Simulation summary

ordered Mg₀.₂₅Zn₀.₅Cd₀.₂₅O (space group Pmmm) by SevenNet-0 (machine-learned potential) (remark: doubtful: the cell and its end members may not have kept one structure) -> MgCd₃O₄–MgZn₃O₄ mixing energy (Pmmm endmembers as reference) 26.07 meV atom⁻¹